DFT results

adsorbed HCl on the Si-terminated (111) surface of NiSi$_{2}$ at a preadsorbed Si coverage of 10.4 atoms nm⁻² (1.15 nm² cell) was studied in rev-vdW-DF2, where its chlorine–hydrogen bond length in the adsorbate equals 1.37 angstrom.